First-principles data

compound; space group; system; theory; result
ZnS2O7; P-1; at 300 K; DFT-r2SCAN; frequency ω at which the normalized cumulative κL reaches 90% 152 1/cm
yttrium scandium gallium garnet (Y3Sc2Ga3O12); Ia-3d; at 300 K; DFT-r2SCAN; "frequency ω at which the normalized cumulative κL reaches 50% 53 1/cm; frequency ω at which the normalized cumulative κL reaches 90% 135 1/cm"
Sn3W(PO4)6; R3; at 300 K; DFT-r2SCAN; frequency ω at which the normalized cumulative κL reaches 90% 214 1/cm
zirconium(IV) selenide (ZrSe2); P63mc; at 300 K; r2SCAN+rVV10; "frequency ω at which the normalized cumulative κL reaches 50% 46 1/cm; frequency ω at which the normalized cumulative κL reaches 90% 123 1/cm"
Rb2ScSi4O10F; I4/m; at 300 K; DFT-r2SCAN; frequency ω at which the normalized cumulative κL reaches 50% 96 1/cm
sodium rhenate(VII) (NaReO4); I41/a; at 300 K; DFT-r2SCAN; frequency ω at which the normalized cumulative κL reaches 90% 897 1/cm
β-strontium carbodiimide; R-3m; at 300 K; DFT-r2SCAN; "frequency ω at which the normalized cumulative κL reaches 50% 62 1/cm; frequency ω at which the normalized cumulative κL reaches 90% 131 1/cm"
SnSbO4; Cmmm; at 300 K; DFT-r2SCAN; "frequency ω at which the normalized cumulative κL reaches 50% 78 1/cm; frequency ω at which the normalized cumulative κL reaches 90% 313 1/cm"
ferrous dihydrogen pyrophosphate (FeH2P2O7); C2/c; at 300 K; r2SCAN+U; "frequency ω at which the normalized cumulative κL reaches 50% 68 1/cm; frequency ω at which the normalized cumulative κL reaches 90% 174 1/cm"
BaMo2O5(SeO3)2; Cmc21; at 300 K; DFT-r2SCAN; "frequency ω at which the normalized cumulative κL reaches 50% 40 1/cm; frequency ω at which the normalized cumulative κL reaches 90% 280 1/cm"
Ag2MnTeO6; R3; at 300 K; r2SCAN+U; "frequency ω at which the normalized cumulative κL reaches 50% 82 1/cm; frequency ω at which the normalized cumulative κL reaches 90% 321 1/cm"
ferric phosphite (Fe2(HPO3)3); P63/m; at 300 K; r2SCAN+U; frequency ω at which the normalized cumulative κL reaches 90% 128 1/cm
cubic samarium sesquioxide; -; at 600 K; DFT-r2SCAN; "frequency ω at which the normalized cumulative κL reaches 50% 46 1/cm; frequency ω at which the normalized cumulative κL reaches 90% 108 1/cm"
Rb2MoO2S2; C2/c; at 300 K; r2SCAN+rVV10; frequency ω at which the normalized cumulative κL reaches 90% 113 1/cm
cesium vanadium trioxide (CsVO3); Pbcm; at 300 K; DFT-r2SCAN; frequency ω at which the normalized cumulative κL reaches 50% 222 1/cm
tetrapotassium decachloro-μ-oxodiruthenate (K4Ru2OCl10); I4/mmm; at 300 K; r2SCAN+rVV10; frequency ω at which the normalized cumulative κL reaches 90% 166 1/cm
Zn4B6O12Se; I-43m; at 600 K; DFT-r2SCAN; "frequency ω at which the normalized cumulative κL reaches 50% 62 1/cm; frequency ω at which the normalized cumulative κL reaches 90% 512 1/cm"
TbCu3Fe4O12; Im-3; at 600 K; r2SCAN+U; "frequency ω at which the normalized cumulative κL reaches 50% 64 1/cm; frequency ω at which the normalized cumulative κL reaches 90% 395 1/cm"
Li2CN2; I4/mmm; at 300 K; DFT-r2SCAN; "frequency ω at which the normalized cumulative κL reaches 50% 102 1/cm; frequency ω at which the normalized cumulative κL reaches 90% 253 1/cm"
CaCoP4O12; C2/c; at 300 K; r2SCAN+U; frequency ω at which the normalized cumulative κL reaches 90% 204 1/cm
Cu6CrO8; Pm-3; at 300 K; r2SCAN+U; "frequency ω at which the normalized cumulative κL reaches 50% 64 1/cm; frequency ω at which the normalized cumulative κL reaches 90% 163 1/cm"
aluminium orthophosphate (AlPO4); I-4; at 300 K; DFT-r2SCAN; "frequency ω at which the normalized cumulative κL reaches 50% 87 1/cm; frequency ω at which the normalized cumulative κL reaches 90% 198 1/cm"
gallium(III) arsenate (GaAsO4); C2221; at 600 K; DFT-r2SCAN; frequency ω at which the normalized cumulative κL reaches 90% 126 1/cm
kosnarite (KZP); -; at 300 K; DFT-r2SCAN; frequency ω at which the normalized cumulative κL reaches 90% 303 1/cm